{"formula": "Ca2Nb2O7", "sg": "Fd-3m", "case": "antimony dopant on a niobium site (SbNb), 1 of 8 replaced", "xc": "r²SCAN", "unit cell dimension a [angstrom]": 10.43, "⟨d⟩ from the doped site to its 6 NNs [angstrom]": 1.971, "relative change in volume per atom [%]": -0.242}
{"formula": "WSTe", "case": "sheet", "xc": "HSE", "unit cell dimension a [angstrom]": 3.339, "lattice parameter b [angstrom]": 5.742, "separation of the outermost nuclei along the surface normal [angstrom]": 3.685}
{"formula": "TiMo2Al2", "case": "thin film exposing the (100) face, thickness ≈ 10 Å, indices referred to the ordered cell", "xc": "HSE", "electronic density of states near the Fermi level (within about 0.2 eV) [states/eV per atom]": 0.416}
{"formula": "CaGaBSnO6", "sg": "R3", "xc": "HISS", "remark": "doubtful: the cell and its end members may not have kept one structure", "alloy formation enthalpy from the R-3 parent compounds CaB2SnO6 and CaGa2SnO6 [meV atom⁻¹]": 132.7}